DFT results

gaseous GeH3(hmds), name: (bis(trimethylsilyl)amino)germane by ωB97X-D3(BJ) => Ge-H distance (center to ligand) 1.542 Å, Ge-N distance 1.841 Å, H-Ge-H angle 109 degrees, smallest H-Ge-N angle 108 degrees, largest H-Ge-N angle 111 degrees
TiTaN₂ [I4₁/amd], Siᵢ diffusion, ordered phase of the alloy by DFT (r2SCAN) => Bader charge of Si (in the lowest state) -0.19 e, magnetic moment of Si (in the lowest state) 0 μB, relaxation volume (in the lowest state) 24.3 Å³, shortest Si-N distance (in the lowest state) 1.69 Å
a free-standing (001) film of 6 cation layers cut from polar orthorhombic (Pca21) HfO2, polar axis c, at -3% biaxial strain, with 1 × (OH⁻ added on the positive face and H⁺ added on the negative face) per 25 Å² cell by HSE06 on r²SCAN+rVV10 geometries (remark: not checked against measurements; rough, as the bare film leaves this phase) => energy change from the bare film (per pair of charges put on the faces, taking up H2O, negative if favorable) 0.207 eV
aqueous Si(OH)₂F-OSi(OH)₃ + F⁻ reaction (Si–O cleavage, SiO₂ cluster model), microsolvated with 1 extra H2O, 1 mol·L⁻¹ etchant, associative (via adduct) by PBE0-D3(BJ)/SMD//B3LYP-D4 (remark: this method missed its lab check; with so few waters the barrier may be far off) => Gibbs energy barrier at 25 °C (largest rise from the reactants or any minimum reached first) 65.4 kJ/mol, log10 of the Eyring rate per bond in s⁻¹ (25 °C, 1 mol/L of etchant) 1.3
orthorhombic HfO₂ (Pca21, No. 29) with 6.25% of its cations replaced by Y, one (001) cation plane being filled before the adjacent one is started, and 1.56% of its O sites left vacant to balance the charge, unstressed, Hf₃₀Y₂O₆₃ simulation cell, polarization switching of 32 f.u. along the lowest unconstrained path identified by DFT (PBEsol) (remark: not checked against measurements) => switching barrier 51.8 meV per formula unit
beta-gallia, defect pair of In incorporated on the Ga sublattice and Ca incorporated on the Ga sublattice (In_Ga–Ca_Ga), charge +1, spin 1, on the Ga site with 6 O at a mean 2.00 Å and the Ga site with 6 O at a mean 2.00 Å, about C1 symmetry, nucleus: Ga with 4 O at 1.80 to 1.91 Å, 1.91 Å from the atom with the most spin by hybrid DFT (HSE06) (remark: the isotropic part lacks core polarization) => principal ⁶⁹Ga hyperfine value (smallest in size) -35.9 MHz, principal ⁶⁹Ga hyperfine value (middle in size) -38.0 MHz, principal ⁶⁹Ga hyperfine value (largest in size) -39.4 MHz
Hf₀.₇₅Zr₀.₂₅O₂:Gd (Pca2₁, 6.25% cation-site substitution, 1.56% of O sites vacant for charge balance), unstressed, disorder represented by a single Hf₂₃Zr₇Gd₂O₆₃ quasirandom cell by hybrid DFT (HSE06) (remark: not checked against measurements) => lattice constant a 5.270 Å, lattice constant b 5.059 Å, lattice constant c 5.099 Å
bare Ir(111), band of the symmetric Ir-O stretch of OH bonded to two Ir (one mode per cell) at the reacting site after the step H2O → OH* + H* (H2O dissociates at a bond to H), 1.0 nm² cell by DFT (PBEsol) (remark: such values missed their lab check in r2SCAN+rVV10; the product may have lower forms) => harmonic wavenumber 442 cm-1